DFT results

We ran r²SCAN on FeGaCrO$_4$ (#91) and found that its volumetric mass density is 5.47 g/cm³, its energy above the convex hull of competing phases is 30 meV per atom and its E$_{coh}$ per atom is 5.19 eV atom⁻¹.

When BeB$_{12}$H$_{12}$ (#148) is calculated with r²SCAN, the volume per atom is 8.9 Å³ per atom.

We ran r2SCAN+rVV10 on BaLa$_2$SnOSe (#129) and found that its bulk modulus B is 57 GPa.

We ran r2SCAN+rVV10 on Rb$_2$Te$_3$ (#71) and found that its volumetric mass density is 4.71 g/cm³, its energy above the convex hull of competing phases is -20 meV per atom and its E$_{coh}$ per atom is 2.71 eV atom⁻¹.